Calculated properties

We ran GGA-PBEsol on ordered Ga0.5Al0.5P [R3m] (+4.5% biaxial strain parallel to (0001)) (remark: without LO-TO splitting) and found that its highest-frequency Γ mode without LO–TO splitting is 417 cm⁻¹.